Simulation summary

Calculations on Mg-substituted polar orthorhombic ZrO2 with Mg on 3.12% of cation sites and 1.56% of the O sites vacant to compensate it ((001) thin film, in-plane biaxial strain -3%, one Zr31MgO63 quasirandom supercell, homogeneous ferroelectric switching along the polar/spacer layer-exchange path) with r2SCAN+rVV10 yield an average anion displacement during polarization switching, measured against the cations of 0.589 Å and an effective charge of an anion over its travel of -2.08 e.

Calculations on the reaction O-H* + butanal → O-(butanal·H)* on amorphous MoO3 with 4.1 OH per nm² (a model of molybdenum's native oxide) (1.46 nm² cell) with optB88-vdW//r2SCAN+rVV10 (remark: not checked against measurements; one patch of a glass that a learned potential made) yield a ΔE_rxn (separated reactants → adsorbed products, surface annealed) of -1.13 eV.

With r2SCAN ΔSCF, we obtain for an In atom (with a share of the trapped electrons; neighbours O at 2.07, 2.18, 2.26 and 2.29 Å; nearest metal Ga at 2.70 Å; 1.71 Å from the defect) at an O vacancy (charge 0; the missing O was bonded to 2 In and 1 Ga; nearest metals Ga at 1.6 Å, In at 1.7 Å, In at 2.2 Å, Zn at 2.7 Å and Ga at 2.7 Å) in a-InGaZnO (In:Ga:Zn = 1:3:2) (remark: not checked against measurements; a learned potential made the glass) a ΔBE(In 3d) relative to the In mean in the defect-free film of 0.07 eV.

Calculations on the reaction Hthd → thd* + H* (by O-H scission, opening one of the surface's Si-O bonds; Hthd = 2,2,6,6-tetramethyl-3,5-heptanedione (enol)) on methylated amorphous SiO2 (a model of SiOCH), with 2.8 Si-CH3 and 1.4 OH per nm² (1.45 nm² cell, gas at 10 Pa) with transition-state theory on r2SCAN+rVV10 (remark: this method missed its lab check on sticking probabilities; one patch of a glass that a learned potential made; the product can fall back, so it assumes a further step that takes 1 s; the slab may have a lower form; with estimated vibrations) yield a log10 of the net rate per site in s⁻¹ at 150 °C, ignoring competing reactions of -16.6, a log10 of the net rate per site in s⁻¹ at 250 °C, ignoring competing reactions of -16.5, a log10 of the net rate per site in s⁻¹ at 350 °C, ignoring competing reactions of -16.4 and a log10 of the net rate per site in s⁻¹ at 450 °C, ignoring competing reactions of -16.4.

With transition-state theory on ωB97M-V//PBE0-D3(BJ), we obtain for the gas-phase reaction AlH2(NiPr2) → AlH3 + iPrN=CMe2 (remark: not checked against measurements; the saddle lies below the separated products) a log10 of the high-pressure-limit rate constant in s⁻¹ at 200 °C of -1.1, a log10 of the high-pressure-limit rate constant in s⁻¹ at 300 °C of 1.4 and a log10 of the high-pressure-limit rate constant in s⁻¹ at 400 °C of 3.2.

With scalar-relativistic Hartree-Fock, we obtain for a free pair of neutral aluminum and zirconium atoms (lowest-energy state found, with respect to the isolated atoms) (remark: not checked against measurements) an interaction energy at a separation of 1.8 Å of 5.395 eV, an interaction energy at a separation of 2 Å of 2.046 eV, an interaction energy at a separation of 2.2 Å of 0.299 eV and an interaction energy at a separation of 2.4 Å of -0.524 eV.

With r2SCAN meta-GGA, we obtain for the Σ57 (774)[1-10] symmetric tilt grain boundary in bcc Nb a shortest niobium-niobium distance of 2.49 Å.

With r2SCAN meta-GGA, we obtain for Ar migration by the interstitial mechanism in wurtzite GaN in P63mc (path: the lowest for long-range travel within one plane, charge 0) (remark: not checked against measurements) an energy barrier to migration with the cell volume changed hydrostatically by -1.5% of 1.287 eV, an energy barrier to migration with the cell volume changed hydrostatically by +1.5% of 1.236 eV, an E_m at -2% biaxial (001) in-plane strain of 1.764 eV, an E_m at +2% biaxial (001) in-plane strain of 0.824 eV, a migration energy at -1% strain under uniaxial stress along [100], most favorable orientation of 1.331 eV and a migration energy at +1% strain under uniaxial stress along [100], most favorable orientation of 1.183 eV.

With HSE06 on r2SCAN geometries, we obtain for a Ga atom (neighbours O at 1.86, 1.91 and 2.07 Å; nearest metal Zn at 3.17 Å; 1.57 Å from the defect) with the most spin in its sphere at an O vacancy (charge +1; the missing O was bonded to 2 Ga and 1 Zn; nearest metals Ga at 1.6 Å, Zn at 2.6 Å, Ga at 2.7 Å, Ga at 3.1 Å and Zn at 3.2 Å) in a-GaZnO (Ga:Zn = 1:1) (remark: a learned potential made the glass; this form is never the stable one in HSE06) a local s spin magnetization inside the PAW sphere of 0.221 electrons, a p contribution to the atom's net spin in its projector augmented-wave (PAW) sphere of 0.118 electrons and a d contribution to the atomic spin moment inside the PAW sphere of 0.003 electrons.

With r2SCAN meta-GGA, we obtain for a Ga atom (bonded to 5 O; 3.67 Å from the defect) at interstitial H (charge -1; as H on metal; nearest metals In at 1.9 Å, In at 2.0 Å, Zn at 2.2 Å, Ga at 3.2 Å and Zn at 3.3 Å) in low-density amorphous InGaZnO4 (5.53 g/cm³) (remark: such values missed their lab check; a learned potential made the glass; usually not the lowest form at this charge) a ⁷¹Ga quadrupole coupling constant (C_Q) of -23.0 MHz and an asymmetry parameter η of the electric field gradient tensor of 0.39.

With r2SCAN+rVV10//PBE0-D3(BJ), we obtain for the gas-phase reaction NbCp(CO)4 → NbCp(CO)3 + CO (remark: not checked against measurements; a ground state's spin is unsure) a ΔH_r(T = 298 K) of 215.5 kJ/mol.

Calculations on a Mo atom (in Cl3MoO; bonded to O and 3 Cl, and to 3 Cu of the surface) of reacted MoOCl4 (split into Cl3MoO (on Cu) and Cl (on Cu)) on bare Cu(111) (coverage 1.14 per nm²) with r2SCAN ΔSCF on r2SCAN+rVV10 geometries (remark: its lab check passed, but had no case like this; its calibration, in a metal, may not carry over; other products may be lower; less sure for a transition metal in a compound) yield a BE(Mo 3d5/2) relative to the Fermi edge with single-line experimental calibration of 229.01 eV.

Calculations on the aqueous cleavage of the Si-N bond of Si(OH)3-NH2 (a cluster model of silicon nitride) by acid hydrolysis with H3O⁺ (3 further explicit waters, etchant at 1 mol/L, associative path) with ωB97M-V/SMD//B3LYP-D4 (remark: this method missed its lab check; ωB97M-V's Si-N barriers are far below those from measured etch rates) yield a Gibbs energy of activation at 25 °C taken as the largest increase from the reactants or any preceding minimum of 29.0 kJ/mol, a log10 k (Eyring, per bond, k in s⁻¹, 25 °C, 1 M etchant) of 7.7 and a common logarithm of the per-bond second-order rate constant k_2 in L mol⁻¹ s⁻¹ (Eyring theory, 25 °C, infinite dilution) of 9.9.

Calculations on Mo(NH)F4* → MoF4* + NH* on the Mo/N-terminated β-Mo2N(001) surface with harmonic transition-state theory on rev-vdW-DF2 (remark: this method missed its lab check on barriers) yield a 200 °C forward rate constant, log10(k/s⁻¹) of -3.0, a 300 °C forward rate constant, log10(k/s⁻¹) of -0.2, a 400 °C forward rate constant, log10(k/s⁻¹) of 1.8 and a 300 °C reverse rate constant per site at unit coverages, log10(k/s⁻¹) of -1.4.

Calculations on rutile TiO2 ((110) film at -0.5% biaxial strain, space group Imma, the ideal rutile cell's axes a ≤ b) with r2SCAN+rVV10 (remark: this method missed its lab check; its symmetry isn't settled; r2SCAN+rVV10 missed a lab check of how strain shifts anatase's soft mode; undoped rutile TiO2 comes out much too soft) yield an a-axis soft-mode frequency of 104 cm-1, a soft-mode frequency (E ∥ b) of 104 cm-1, a soft-mode frequency (E ∥ c) of 91 cm-1, a soft-mode share of the a-axis lattice permittivity of 0.67, a fraction of the b-axis ionic permittivity due to the soft mode of 0.67 and a fractional soft-mode contribution to ε_ion along c of 0.22.

Calculations on interstitial H in hexagonal La2O3 in P-3m1 (net spin 0 μB at charge +1 and 1 μB at charge 0) with r2SCAN meta-GGA (remark: one charge is never the lowest (negative U); this method missed its lab check) yield a donor level (+/0) above E_v of 4.03 eV and a donor level (+/0) below E_c of 0.19 eV.

Calculations on the reaction Al(N(CH3)2)2(Cp)* → Al(N(CH3)2)(Cp)* + N(CH3)2* on Al/Ni-terminated NiAl(110) with optB88-vdW//rev-vdW-DF2 (remark: the same calculation in rev-vdW-DF2 missed its lab check) yield a reaction barrier measured from the adsorbed reactant of 0.70 eV and a TS energy vs. gas-phase reactant of -1.91 eV.

With DFT (PBEsol), we obtain for CdPd in P4/mmm (remark: not checked against measurements) a squared Drude plasma frequency (ħω_p)² along a of 38.1 eV² and a ħ²ω_p² (Drude, E ∥ c) of 72.6 eV².

With r2SCAN meta-GGA, we obtain for an In atom (neighbours O at 2.13, 2.13, 2.20, 2.20 and 2.58 Å; H at 1.88 Å; nearest metal In at 3.16 Å; 1.88 Å from the defect) at an O vacancy holding two H (charge 0; as two H on metals; the missing O was bonded to 1 In and 2 Zn; nearest metals Zn at 2.2 Å, In at 2.2 Å, Zn at 2.4 Å, In at 2.9 Å and Zn at 3.2 Å) in a-InGaZnO (In:Ga:Zn = 2:1:3) (remark: such values missed their lab check, which had only other elements; a learned potential made the glass) a ¹¹⁵In quadrupolar coupling constant C_Q of 220 MHz and an asymmetry parameter η of the electric field gradient tensor of 0.55.

Calculations on wurtzite ZnO with Mg on 33.3% of the cation sites (stress-free, one quasi-random Zn32Mg16O48 cell, uniform polarization reversal through the layered hexagonal structure) with DFT (PBEsol) (remark: the same calculation in r2SCAN+rVV10 missed its lab check; real films switch at far lower fields) yield an intrinsic coercive field from the maximum slope of the switching path, forward of 12.6 MV/cm and an E_c,int from the path's maximum slope, backward direction of 12.5 MV/cm.

Calculations on an O atom (bonded to 2 Ga and 1 Zn; 3.14 Å from the defect) at interstitial H (charge +1; as a hydroxyl; nearest metals Ga at 2.4 Å, Ga at 2.7 Å, In at 2.7 Å, Zn at 2.8 Å and Ga at 2.9 Å) in a-InGaZnO (In:Ga:Zn = 2:3:1) with r2SCAN meta-GGA (remark: such values missed their lab check; a learned potential made the glass) yield a ¹⁷O quadrupole coupling C_Q (eQV_zz/h) of 5.65 MHz and an asymmetry parameter η of the electric field gradient tensor of 0.30.

Calculations on the dissociation step *Pt(CH2CHCH2)(CH2CCH2) → *Pt(CH2CHCH2) + *CH2CCH2 on the (111) facet of Pt with rev-vdW-DF2 (remark: the saddle has no imaginary mode on a rigid slab) yield a Pt-C bond length in the transition state (breaking bond) of 2.48 Å, a transition-state net Bader charge of the adsorbate of 0.05 e and a ZPE difference between transition state and initial state of -0.02 eV.

Calculations on gaseous HfBr⁻ (triplet, anion of: hafnium monobromide) with PBE0-D3(BJ)//ωB97X-D3(BJ) (remark: the singlet is spin-contaminated, so the true gap is probably about twice this) yield a triplet-to-singlet electronic energy change of 0.21 eV.

With HSE06 hybrid DFT, we obtain for F interstitial in a Ti3AlC(001)/amorphous HfO2/Ti3AlC(001) stack (at interface 1, 1.7 Å away from the last atomic plane of the electrode, 7.2×10¹³ cm⁻²) (remark: one site in one model; includes a false magnetism of the electrode; only its sign was checked against measurements) an electron Schottky barrier shift (positive if the effective work function rises) of -0.02 eV.

Calculations on a free pair of neutral vanadium and rhenium atoms (CM-frame energies, classical scattering off the repulsive wall of the lowest electronic state found) with scalar-relativistic PBE0 (remark: not checked against measurements) yield a cross section for momentum transfer at an energy of 100 eV of 3.82 Å², a cross section for momentum transfer at an energy of 300 eV of 2.57 Å², a cross section for momentum transfer at an energy of 1000 eV of 1.51 Å² and a cross section for momentum transfer at an energy of 3000 eV of 0.820 Å².

Calculations on the gas-phase dissociative electron attachment e⁻ + SiH3(NH2) → SiH2(NH2)⁻ + H with B2GP-PLYP-D3(BJ)//ωB97X-D3(BJ) (remark: not checked against measurements) yield a thermochemical threshold at 0 K of 2.92 eV.

With rev-vdW-DF2, we obtain for the elementary step RuCl4* + AlH3* → AlH3Cl* + RuCl3* on Al-terminated RuAl(100) (remark: this method missed its lab check) an energy barrier measured from the isolated adsorbed reactants of 0.67 eV.

With LDA on r2SCAN+rVV10 geometries, we obtain for H-for-O substitution at the (21-30) 180° domain wall of wurtzite-structure ZnO (IDB* model, kink interval 2½ cells, step mechanism: kink motion, charge: +1, wall area per defect: 89 Å²) (remark: not checked against measurements) a total barrier to moving the same area of domain wall with no defect present of 0.524 eV.

With DD-RSH-CAM, we obtain for Cr on Ge's site in rutile GeO2 in P42/mnm (remark: this charge state isn't settled) a nearest-neighbor Cr-O distance (charge state +1) of 1.85 Å, a displacement of Cr from the lattice site in charge state +1 of 0.06 Å, a nearest-neighbor Cr-O distance (charge state 0) of 1.89 Å, a displacement of Cr from the lattice site in charge state 0 of 0.00 Å, a nearest-neighbor Cr-O distance (charge state -1) of 1.95 Å and a displacement of Cr from the lattice site in charge state -1 of 0.00 Å.

Calculations on substitutional O on the N site in wurtzite indium nitride in P63mc (+1 charge state, 1 × 10²⁰ defects per cm³, excluding phonon scattering by free carriers) with r2SCAN + T-matrix and Boltzmann transport (remark: this method missed its lab check on dopants that give free carriers) yield an average phonon-defect relaxation rate 1/τ at 0.5 THz, mass mismatch only of 6e-06 ns⁻¹, an average phonon-defect relaxation rate 1/τ at 1 THz, mass mismatch only of 9.3e-05 ns⁻¹, an average phonon-defect relaxation rate 1/τ at 1.5 THz, mass mismatch only of 0.00046 ns⁻¹, an average phonon-defect relaxation rate 1/τ at 2 THz, mass mismatch only of 0.0015 ns⁻¹, an average phonon-defect relaxation rate 1/τ at 3 THz, mass mismatch only of 0.0099 ns⁻¹ and an average phonon-defect relaxation rate 1/τ at 4 THz, mass mismatch only of 0.0068 ns⁻¹.

With r2SCAN ΔSCF on r2SCAN+rVV10 geometries, we obtain for an O atom (in C10H14IrO4; bonded to C and Ir; O-C 1.29 Å, O-Ir 2.05 Å) of the adsorbed product of the step O-H* + Ir(acac)3 → O-Ir(acac)2* + Hacac on hydroxylated α-Al2O3(0001), with 15.3 bridging OH per nm² (coverage 0.73 per nm²) (remark: its lab check passed, but had no case like this; the product may have lower forms) a binding energy E_b of the oxygen 1s level with respect to the vacuum level of the surface without adsorbates (calibrated to one measured line) of 535.82 eV, a ΔBE(O 1s) vs. the substrate peak of 1.58 eV, an initial-state contribution to the O 1s core-level shift relative to the substrate peak of 1.93 eV and a core-hole screening contribution to the O 1s BE shift relative to the substrate signal of -0.35 eV.

With CCSD(T)//ωB97X-D3(BJ), we obtain for electron-induced dipolar dissociation (DD) of an isolated MnH molecule into Mn⁺ and H⁻ (remark: not checked against measurements; a ground state's spin is unsure) a thermochemical threshold at 0 K of 8.24 eV.